Simulation summary

Q: What does HISS give for a substitutional O at the N dangling-bond site (two Si neighbours) close to the Si3N4/Al0.25Ga0.75N polar-face interfaces (a-Si3N4/Al0.25Ga0.75N(000-1) N-face, interface 2, 1.8 Å into the a-Si3N4) (remark: one site in one model; shallow levels aren't counted; the defect moves or rebonds away from this site)?
A: The stable charge state at the VBM of Al0.25Ga0.75N is 0.00 e and the q(EF = E_CBM), Al0.25Ga0.75N is -2 e.

Task: estimate the TASK result for S at the site of a nitrogen dangling bond with three Ga neighbours, near the interface of SiO2 grown on the polar faces of Al0.25Ga0.75N (SiO2/Al0.25Ga0.75N interface 2, nitrogen-polar (000-1) orientation of the Al0.25Ga0.75N, 1.1 Å into the Al0.25Ga0.75N) (remark: one site in one model; shallow levels aren't counted; the carrier is trapped on other atoms nearby).
Answer: stable charge state at the VBM of Al0.25Ga0.75N 1 e and q(EF = E_CBM), Al0.25Ga0.75N 0.00 e